YLuTa2O8 (space group P2, monoclinic), ε_biax = +1.2% in the (010) plane by SCAN → theoretical lowest direct bandgap 4.829 eV
La4Y2O9 (space group C2/m, monoclinic), external pressure of 15 GPa by PBE → volume 14.2 Å3/atom